DFT results

Calculations on intermetallic NiW₂ (space group Fm3̄m, No. 225) with PBEsol yield a density of states within about 0.2 eV of the Fermi level of 1.227 states/eV per atom.
Calculations on a sheet of Hf4SeS3Te4 (-2% biaxial strain in its plane) with PBE (remark: doubtful) yield a work function of 4.79 eV.
Calculations on platinum nickel silicide (Pt₃NiSi₄) (space group R3, No. 146) with PBE yield a calculated band gap of 0.00 eV.
Calculations on Pb2SbNbTe6 (space group P-3m1) with PBEsol yield an energy of formation of 0.02 eV/atom.
With PBE, we obtain for TaNbAsP (space group P3m1, No. 156) ([112̄0]–[0001] shear strain: +2.4%) a mean distance to the nearest neighbour of 2.539 Å, a shortest distance from As to its first shell of neighbours of 2.606 Å and a longest distance from As to its first shell of neighbours of 2.669 Å.
Calculations on intermetallic AuAg₉In₂ (space group P4/mmm, No. 123) with MACE-MPA-0 (machine-learned potential) (remark: without LO-TO splitting) yield a top optical phonon of 138 cm-1.
Calculations on intermetallic MnFePd₃Ni₃ (space group Amm2, No. 38) (+3% biaxial (001) strain at constant perpendicular cell length) with RPBE yield a density of states within about 0.2 eV of the Fermi level of 0.773 states/eV per atom, a spin polarisation near the Fermi level of -56.44 %, a largest spin moment on one atom of 3.852 μB, an energy relative to the unstrained cell of 22.00 meV/atom and a mean in-plane stress, positive in tension of 8.237 GPa.
With LDA, we obtain for intermetallic CaHfCo₅Ni₅ (space group Cmm2, No. 35) (-2.4% uniaxial strain parallel to [010]) a density of states within about 0.4 eV of the Fermi level of 1.352 states/eV per atom, a spin polarisation near the Fermi level of -42.01 %, a largest spin moment on one atom of 1.319 μB, an energy relative to the unstrained cell of 5.109 meV/atom and a uniaxial stress, positive in tension of -5.353 GPa.